compound & space group & system & theory & remark & calculated energy of the lowest unoccupied state relative to the highest occupied state [eV] \\
\hline
CdZnO2 & P3m1 & In substituting for Cd (site 2 of 3), 11.1% In & DFT (r2SCAN) & - & 0.000 \\
stannite Cu2CdSnSe4 & I-42m & As substituting for Cu, 12.5% As & N12 & doubtful: the cell's symmetry or starting geometry may have kept it from a lower structure & 0.000 \\
YGe2NbO8 & I-4m2 & bismuth on the germanium site (Bi_Ge) (site 1 of 2), site fraction 1/6 & hybrid DFT (HSE06) & - & 0.000 \\
InGa6As7 & R3 & bismuth on the arsenic site (Bi_As) (site 2 of 3), site fraction 1/14 & OFR2 & - & 0.196 \\
In4Ga3AlP8 & Cm & neutral phosphorus vacancy defect (Vac_P) (next to 1 Al and 3 In), supercell of 32 atoms & hybrid DFT (HSE06) & - & 0.000 \\
Sn3Ge4Se2Te5 & Cm & - & DFT (LDA) & - & 0.097 \\
SiGe & C2 & neutral Ge vacancy (site 3 of 3), 30-atom cell & hybrid DFT (HSE06) & - & 0.000 \\
NaMg15C24 & Cm & - & hybrid DFT (HSE06) & - & 0.000 \\
LiRuBi2O6 & P21/c & neutral oxygen vacancy defect (Vac_O) (4-fold site), supercell of 40 atoms & vdW-DF-cx & not the ground state; doubtful: the moment doesn't fit the electron count, so bands are partly filled on this k-mesh & 0.000 \\
CaMoO4 & I41/amd & neutral oxygen vacancy defect (Vac_O), supercell of 48 atoms & DD-RSH-CAM & - & 3.937 \\
α-cristobalite SiO2 & P41212 & neutral interstitial silicon (Si_i), supercell of 24 atoms & LMBJ & - & 3.234 \\
ε-InSe & P-6m2 & zirconium on the indium site (Zr_In) (site 1 of 2), site fraction 1/16 & rVV10 & doubtful: the moment doesn't fit the electron count, so bands are partly filled on this k-mesh & 0.000 \\